First-principles data

Formula & Space group & Method & Remark & E$_f$ [eV/atom] \\
\hline
Sb$_4$O$_4$SeTe & C2/m, No. 12 & GGA-PBEsol & doubtful: it includes the strain energy of another functional's geometry & -0.8 \\
Ge$_2$S$_2$TeSe & P3m1, No. 156 & PBE+D3(BJ) & - & -0.2 \\
manganese cobalt nitride (Mn$_2$Co$_2$N) & Cmmm, No. 65 & GGA-PBE & doubtful: it includes the strain energy of another functional's geometry & -0.1 \\
Ti-Cu-Al compound TiCu$_2$Al & P4/mmm, No. 123 & GGA-PBE & - & -0.2 \\